DFT results

Formula; Space group; Method; Formation energy [eV per atom]
Hg2Be2SeTe3; #156; MACE-MPA-0 (machine-learned potential); -0.22
CuSi; #216; RPA@r2SCAN; 0.80
InGa2Te4; #6; rev-vdW-DF2; -0.24
FePt6Cu; #123; DFT (LDA); -0.14